Calculations on adsorbed PH3 on bare Cu(111) (non-dissociative adsorption, θ = 1.14 nm⁻²) with rev-vdW-DF2 yield a shortest bond from adsorbate P to surface Cu of 2.25 Å.